Simulation summary

compound	space group	method	volume per atom [Å³/atom]
Hf2CN	P4/nmm	PET-OMAD-S (machine-learned potential)	11.8
In$_{2}$PAs	P$\bar{6}$m2, no. 187	DFT (PBEsol)	21.7
V-Al-Fe compound VAl$_{2}$Fe	Fmmm, no. 69	DFT (r2SCAN)	13.7
WSeO$_{6}$	R$\bar{3}$, no. 148	SevenNet-l3i5 (machine-learned potential)	11.4
Tl2ZrBr6	R-3	rev-vdW-DF2	32.1
V-Ir-Rh compound V$_{2}$IrRh$_{5}$	Amm2, no. 38	DFT (PBEsol)	13.3
CdGa$_{4}$Sb$_{4}$S	R3m, no. 160	MACE-MPA-0+D3(BJ) (machine-learned potential)	28.1
Hf$_{3}$Ti$_{5}$C$_{2}$N$_{4}$	P1, no. 1	DFT (PBEsol)	11.8